According to one-shot HSE06 on r2SCAN+rVV10 orbitals and geometries, a freestanding (001)-oriented HfO2 thin film 6 cation layers thick, cut from the ferroelectric orthorhombic Pca2_1 phase (polar axis c, 1×2 cell, with 2 × (OH⁻ added on the positive face and H⁺ added on the negative face) per 52 Å² cell) (remark: this method missed its lab check; sensitive to the arrangement of H; the k-mesh can miss a band edge) has an ionisation potential from the bulk valence band maximum at the positively polarised face of 7.63 eV and a bulk-based ionization potential (IP) of the negative polar face of 6.55 eV.
According to HSE06 on r2SCAN+rVV10 geometries, a freestanding (100)-oriented ZrO2 thin film 6 cation layers thick, cut from the ferroelectric orthorhombic Pca2_1 phase (polar axis c, 2×1 cell, bare) (remark: not checked against measurements; the k-mesh can miss a band edge) has an IP (average of both sides) of 8.30 eV, an EA (average of both surfaces) of 3.19 eV and a theoretical bandgap (counting any surface states) of 5.10 eV.